Calculated properties

When Mn3Co2 [R-3m] is calculated with DFT-r2SCAN, the D_calc is 7.61 g cm⁻³, the energy relative to the most stable decomposition products is 85 meV/atom, the cohesive energy per atom is 3.95 eV/atom and the electronic density of states at the Fermi level N(EF) is 0.71 per eV per atom.
When MgZnSi2P4 [I-4] is calculated with DFT-r2SCAN, the D_calc is 2.81 g cm⁻³, the energy relative to the most stable decomposition products is 16 meV/atom and the cohesive energy per atom is 3.71 eV/atom.
When CdPtTeO6 [P-31c] is calculated with r2SCAN+rVV10, the D_calc is 7.91 g cm⁻³, the energy relative to the most stable decomposition products is -43 meV/atom and the cohesive energy per atom is 4.10 eV/atom.
We ran DFT-r2SCAN on La2AgAuCd [Cmmm] and found that its D_calc is 8.55 g cm⁻³, its energy relative to the most stable decomposition products is 16 meV/atom, its cohesive energy per atom is 3.61 eV/atom and its electronic density of states at the Fermi level N(EF) is 0.87 per eV per atom.
We ran DFT-r2SCAN on Ti15VO24 [P1] and found that its D_calc is 4.65 g cm⁻³, its energy relative to the most stable decomposition products is 2 meV/atom and its cohesive energy per atom is 6.72 eV/atom.
We ran DFT-r2SCAN on Ba2P7Br [P21/m] and found that its D_calc is 3.61 g cm⁻³, its energy relative to the most stable decomposition products is -23 meV/atom and its cohesive energy per atom is 3.85 eV/atom.
When Ba4Nb2O9 [P63/m] is calculated with DFT-r2SCAN, the D_calc is 5.49 g cm⁻³, the energy relative to the most stable decomposition products is -5 meV/atom and the cohesive energy per atom is 6.25 eV/atom.
When Cu2HgSiTe2Se2 [C2] is calculated with r2SCAN+rVV10, the D_calc is 6.44 g cm⁻³, the energy relative to the most stable decomposition products is 31 meV/atom and the cohesive energy per atom is 3.25 eV/atom.
When orthorhombic LuMnO3 is calculated with r2SCAN+U, the D_calc is 8.38 g cm⁻³ and the energy relative to the most stable decomposition products is 34 meV/atom.
We ran DFT-r2SCAN on NaLuTi2O6 [Pmn21] and found that its D_calc is 6.01 g cm⁻³, its energy relative to the most stable decomposition products is 1 meV/atom and its cohesive energy per atom is 6.48 eV/atom.
When D03 Cu3Al is calculated with DFT-r2SCAN, the D_calc is 7.48 g cm⁻³, the cohesive energy per atom is 4.00 eV/atom and the electronic density of states at the Fermi level N(EF) is 0.257 per eV per atom.
When LiCaH3 [R-3c] is calculated with DFT-r2SCAN, the D_calc is 1.71 g cm⁻³, the energy relative to the most stable decomposition products is 24 meV/atom and the cohesive energy per atom is 2.70 eV/atom.
We ran DFT-r2SCAN on Sc3NiAs2 [Pnma] and found that its D_calc is 5.25 g cm⁻³, its energy relative to the most stable decomposition products is 54 meV/atom, its cohesive energy per atom is 4.91 eV/atom and its electronic density of states at the Fermi level N(EF) is 0.65 per eV per atom.
We ran DFT-r2SCAN on Ti6SiC4 [P63/mmc] and found that its D_calc is 4.56 g cm⁻³, its energy relative to the most stable decomposition products is 65 meV/atom, its cohesive energy per atom is 6.64 eV/atom and its electronic density of states at the Fermi level N(EF) is 0.46 per eV per atom.
When Rb3ScF6 [Fm-3m] is calculated with r2SCAN+rVV10, the D_calc is 3.55 g cm⁻³, the energy relative to the most stable decomposition products is 32 meV/atom and the cohesive energy per atom is 4.74 eV/atom.
We ran DFT-r2SCAN on Sc4GeTe2 [I-42d] and found that its D_calc is 5.42 g cm⁻³, its cohesive energy per atom is 4.53 eV/atom and its electronic density of states at the Fermi level N(EF) is 0.852 per eV per atom.